First-principles data

According to hybrid DFT (HSE06), Sn3PtSe8 (C2/m) (remark: doubtful: the step to a band edge, which was taken from another method's bands, may not hold here) has a theoretical band gap of 0.6 eV. According to rigid-ion Morse (force field), MgZnO₂ (Cm) ([100] axis strained uniaxially by +1%) has a volume of 12 Å³/atom. According to vdW-DF-cx, IrRhAl₆ (P6̄m2) has a density of states within about 0.2 eV of the Fermi level of 0.272 states/eV per atom. At the PBE+U level, Li₁₀Mn₃F₁₆ (R3̄m) shows a formation energy of -3.1 eV/atom.